First-principles data

Within r2SCAN+rVV10, TaBiSr2O6 (space group P2_1/c) is found to have a calculated min. direct gap of 2.86 eV.
Within HSE06 hybrid DFT, potassium metaantimonate (space group I4_132) is found to have a calculated min. direct gap of 4.52 eV.
Within GGA-PBE, CaAs2O6 (space group P-31m) is found to have a calculated min. direct gap of 3.70 eV.
barium magnesium orthosilicate (space group P6_3) was studied in r2SCAN meta-GGA, where its calculated min. direct gap equals 4.68 eV.
Within HSE06 hybrid DFT, Hf2LaNaO6 (space group Fm-3m) is found to have a calculated min. direct gap of 4.67 eV.
Experimentally, CaGa2S4 (orthorhombic, Fddd) has a band gap of 4.2 eV. calcium gallium sulfide (space group I-4) was studied in HSE06 hybrid DFT, where its calculated min. direct gap equals 4.14 eV.
HgTl2F4 (space group Cmmm) was studied in HSE06 hybrid DFT, where its calculated min. direct gap equals 3.59 eV.
Within HSE06 hybrid DFT, AlMoO4(IO3) (space group P3) is found to have a calculated min. direct gap of 5.24 eV.